Crystal & Symmetry & Theory & Remark & Maximum local moment m$_{max}$ [Bohr magnetons] & Saturation magnetisation μ_0M_s [T] & Modulus of the electron spin polarization P(E$_{F}$) [%] & Energetic preference for ferromagnetism over the lowest-lying alternative ordering [meV per magnetic atom] \\
\hline
CaCo3O6 & Cmcm & r²SCAN & the magnetic order is undecided & 0.25 & 0.00 & 0.00 & -1 \\